{"compound": "tetragonal Hg2ZnSeTe2", "space_group": "I-4m2", "method": "Stillinger-Weber (force field)", "lowest optical phonon frequency at Γ (imaginary shown as negative) [cm⁻¹]": 48.42}
{"compound": "orthorhombic Ga2AlBP4", "space_group": "Amm2", "system": "uniaxially strained by -4.5% along [010]", "method": "DFT (LDA)", "calculated min. direct gap [eV]": 0.668}
{"compound": "tetragonal IrPtSn4", "space_group": "P4/mmm", "method": "PET-OMat-S (machine-learned potential)", "elastic stiffness constant C44 [GPa]": 21.23, "Poisson's ratio from the Hill-averaged bulk and shear moduli": 0.380, "polycrystalline longitudinal sound velocity [km s⁻¹]": 3.497, "transverse wave speed c_T in a polycrystalline solid [km s⁻¹]": 1.538, "θ_D from elastic constants [K]": 182.5}
{"compound": "tetragonal Ag2InGaSe4", "space_group": "I-42m", "method": "r2SCAN+D3(BJ)-ATM", "volume per atom [Å3/atom]": 26}
{"compound": "monoclinic ZrSnS4", "space_group": "P2/m", "method": "rVV10", "remark": "without LO-TO splitting", "ω_max(Γ) [cm⁻¹]": 310}
{"compound": "cubic BaSrScAsO6", "space_group": "F-43m", "method": "MS-B86bl", "calculated electronic band gap [eV]": 3.1}
{"compound": "monoclinic ScYAl2N4", "space_group": "P2/m", "method": "MACE-MPA-0+D3(BJ) (machine-learned potential)", "lowest optical phonon frequency at Γ (imaginary shown as negative) [cm⁻¹]": 120.2}
{"compound": "trigonal InGaSe2", "space_group": "P3m1", "method": "PET-MAD-S 1.6+D3(BJ) (machine-learned potential)", "lowest optical phonon frequency at Γ (imaginary shown as negative) [cm⁻¹]": 19.30}
{"compound": "In5P2As3", "space_group": "C2", "method": "DFT-PBEsol", "lowest optical phonon frequency at Γ (imaginary shown as negative) [cm⁻¹]": 60.92}
{"compound": "In4Se5S", "space_group": "Cm", "system": "+2.4% uniaxial strain along [010]", "method": "rVV10", "energy relative to the unstrained structure [meV atom⁻¹]": 3.313, "longitudinal stress in uniaxial tension (+) or compression (−) [GPa]": 1.635}
{"compound": "hexagonal Hf2GaN", "space_group": "P63/mmc", "system": "uniaxially strained by +0.5% along [1-100]", "method": "DFT-r2SCAN", "lowest optical phonon frequency at Γ (imaginary shown as negative) [cm⁻¹]": 58.47}
{"compound": "rhombohedral Sc2InGaN4", "space_group": "R3m", "system": "uniaxially strained by +2.4% along [0001]", "method": "DFT-PBEsol", "volume per atom [Å3/atom]": 11}
{"compound": "cubic La7In", "space_group": "Fm-3m", "system": "uniaxially strained by +4.5% along [110]", "method": "DFT-PBEsol", "volume per atom [Å3/atom]": 32}
{"compound": "orthorhombic SnO", "space_group": "Pmn21", "method": "DD-r2SCANH", "calculated electronic band gap [eV]": 2.5, "experiment": "SnO (P4/nmm): band gap 0.7 eV (indirect, optical absorption)"}
{"compound": "orthorhombic CaPbTi2O6", "space_group": "Pmm2", "method": "DFT-r2SCAN", "remark": "doubtful: two programs disagree under PBEsol", "c lattice constant [Å]": 4.580}
{"compound": "Y2Co2CSi2", "space_group": "C2/m", "system": "at 1.5 GPa", "method": "optB88-vdW", "near-Fermi-level density of states (DOS, window half-width ≈ 0.2 eV) [states/eV per atom]": 0.624}
{"compound": "Cs2LiAlCl6", "space_group": "Fm-3m", "system": "+2.25% biaxial strain in the (111) plane, other dimensions held", "method": "HSE06+BSE", "ground-state direct-exciton binding energy [eV]": 0.897, "refractive index at λ = 589 nm from the Bethe–Salpeter equation": 1.850}
{"compound": "hexagonal Sc2GeSe", "space_group": "P63/mmc", "system": "fixed Sc2GeTe cell", "method": "WC", "near-Fermi-level density of states (DOS, window half-width ≈ 0.2 eV) [states/eV per atom]": 0.207}
{"compound": "cubic TiCo7", "space_group": "Fm-3m", "system": "fixed TiRh7 cell", "method": "PBEsol+DMFT", "long-time d-shell moment in the paramagnet (maximum over sites) [Bohr magnetons]": 1.426, "highest instantaneous on-site magnetic moment of the d electrons [Bohr magnetons]": 1.857, "ratio of the quasiparticle effective mass to the band mass": 3.821}
{"compound": "kesterite Cu2MnGeS4", "method": "HISS", "electron effective mass m* [mₑ]": 0.30}
{"compound": "hexagonal MoTaAlC", "space_group": "P63mc", "method": "PET-OMat-S (machine-learned potential)", "G_VRH [GPa]": 100.9, "Hill-averaged Young's modulus [GPa]": 254.5, "elastic stiffness constant C11 [GPa]": 293.7, "elastic stiffness constant C12 [GPa]": 81.29, "elastic stiffness constant C13 [GPa]": 142.2, "elastic stiffness constant C33 [GPa]": 283.1}
{"compound": "trigonal Nb4W5", "space_group": "P-3m1", "method": "DFT-PBEsol", "remark": "without LO-TO splitting", "ω_max(Γ) [cm⁻¹]": 245}
{"compound": "cubic Fr2ScInI6", "space_group": "Fm-3m", "system": "fixed Fr2YInI6 cell", "method": "DFT-r2SCAN", "average electronic part of the relative permittivity": 4.063, "long-wavelength refractive index n_∞ averaged over polarisation directions": 2.016, "double refraction (n_e − n_o)": 0.000}
{"compound": "rhombohedral InAl4N2P3", "space_group": "R3m", "method": "HSEsol", "volume per atom [Å3/atom]": 17}